DFT results

Ga₂MoO₆ (gallium molybdenum oxide) (space group P4₂/mnm) was studied in r²SCAN+rVV10, where its density equals 5.97 g/cm³, its decomposition energy ΔE_d (compound minus competing phases) equals 53 meV/atom and its E_coh equals 5.31 eV/atom.
The (201) surface plane of CuAsTe (space group Pnma) was studied in r²SCAN+rVV10 (remark: perhaps lowered by a distortion), where its specific surface energy equals 0.52 J/m^2.
Within r²SCAN, intermetallic Y₄Ni₃Sn₄ (space group R3) is found to have a volume of 22.6 Å3/atom.
Within r²SCAN, Co₂RhS₄ (cobalt rhodium sulfide) (space group Imma) is found to have a volume of 16.0 Å3/atom.
Mg5Ta3N8 (space group R-3m) was studied in r²SCAN, where its modulus of rigidity equals 157 GPa and its elastic modulus equals 377 GPa.
Within PBEsol+DMFT at 600 K with a fixed double counting, paramagnetic, La12Ni6Zn (space group Im-3) is found to have a paramagnetic DMFT band gap of 0.0 eV, a mass renormalisation factor within DMFT of 1.00, a γ_DMFT per f.u. of 48.4 mJ/(mol K²), a largest instantaneous local magnetic moment along one axis from DMFT of 1.00 μ_B and a largest persistent on-site moment along one axis in the paramagnetic DMFT solution of 0.00 μ_B.
Within r²SCAN, ZnBeO₂ (zinc beryllium oxide) (space group I4̄2d) is found to have a bulk modulus K of 183 GPa.
Ca₆N₃HBr₂ (space group P3̄m1) was studied in r²SCAN, where its volume equals 18.9 Å3/atom.
Fe₃Al₂B₂ (iron aluminum boride) (space group Cmmm) was studied in r²SCAN, where its formation energy per atom equals -0.27 eV/atom.
Within PBEsol+DMFT at 600 K with a fixed double counting, paramagnetic, CoOs3 (space group P-6m2) is found to have a paramagnetic DMFT band gap of 0.0 eV, a mass renormalisation factor within DMFT of 1.58, a γ_DMFT per f.u. of 20.5 mJ/(mol K²), a largest instantaneous local magnetic moment along one axis from DMFT of 1.61 μ_B and a largest persistent on-site moment along one axis in the paramagnetic DMFT solution of 0.59 μ_B.
Within HSE06, with r²SCAN's spin-orbit correction, half-Heusler ScRhTe is found to have a theoretical absorber band gap in the cell of 0.99 eV.
The (301̄) surface plane of ZnZr₆N₃ (zinc zirconium nitride) (space group P2₁/m) was studied in r²SCAN, where its vacuum work function equals 3.87 eV.
Within HSE, CuMg3O4 (space group I4/mmm) is found to have a theoretical bandgap of 0.75 eV.
Within r²SCAN+U, YCu₂O₄ (yttrium copper oxide) (space group C2/c) is found to have a modulus of rigidity of 72 GPa and an elastic modulus of 191 GPa.
O'3-NaNiO₂ (gap: own, wavelength: 589, thickness: 500) was studied in r²SCAN+U with independent particles and r²SCAN+U's gap, where its polarization-dependent absorption edge shift equals 0.17 eV, its α at λ = 589 nm equals 5.36 per μm, its theoretical maximum solar cell efficiency for a film 500 nm thick equals 18.0 % and its high-frequency dielectric constant ε_∞ in the independent-particle approximation equals 6.43.
Within r²SCAN+U, Ag3FeV2O8 (space group C2/c) is found to have a modulus of rigidity of 22 GPa and an elastic modulus of 61 GPa.
The (202̄1) surface plane of CaIr₃B₂ (calcium iridium boride) (space group P6/mmm) was studied in r²SCAN, where its vacuum work function equals 3.97 eV.
Within r²SCAN, ScIr2O6 (space group P-31m) is found to have a modulus of rigidity of 51 GPa and an elastic modulus of 141 GPa.
beta-AgGaO₂ was studied in r²SCAN+rVV10, where its density equals 6.49 g/cm³, its decomposition energy ΔE_d (compound minus competing phases) equals 109 meV/atom and its E_coh equals 4.33 eV/atom.
Within r²SCAN, Ti4Ta2C5 (space group C2/m) is found to have a formation energy per atom of -0.96 eV/atom.
Within r²SCAN, intermetallic Na₂ZnSn₃ (space group Pmc2₁) is found to have a formation energy per atom of -0.21 eV/atom.
Within HSE06 with spin-orbit coupling, ordered HgGe₀.₅Si₀.₅As₂ (space group I4̄) is found to have a HSE06 band gap reduction due to spin-orbit coupling of 0.08 eV.
Within r²SCAN+rVV10, the (210) surface plane of NbTe₄ (niobium telluride) (space group P4/mcc) is found to have a vacuum work function of 4.21 eV.
Within HSE, Y₂VO₅ (yttrium vanadium oxide) (space group Pnma) is found to have a total magnetic moment per atom of 0.00 Bohr magnetons per atom.